First-principles data

Task: estimate the r2SCAN result for a neutral Pt-on-Fe antisite defect (PtFe) (14-fold site) in FePtNi (P4mm) (supercell of 24 atoms).
Answer: average outward movement of the atoms coordinating the defect site 0.041 Å and maximum host-atom displacement 0.104 Å